When the reaction Ru(C6H6)(chd)* + O* → Ru(chd)* + cyclo[CH(O)CHCHCHCHCH]* on Ru(0001) (chd: 1,3-cyclohexadiene) is calculated with optB88-vdW//rev-vdW-DF2 (remark: the same calculation in rev-vdW-DF2 missed its lab check; the path may rise further; only an estimate, as no saddle converged), the energy barrier measured from the isolated adsorbed reactants is 1.21 eV. We ran optB88-vdW//rev-vdW-DF2 on the reaction MoCp(CO)2(NO)* + O* → Mo(cyclo[CCHCHCHCH])(CO)2(NO)* + OH* on Mo(110) (remark: the same calculation in rev-vdW-DF2 missed its lab check; a much lower path may exist; further bonds break past the saddle) and found that its energy barrier measured from the isolated adsorbed reactants is 2.60 eV.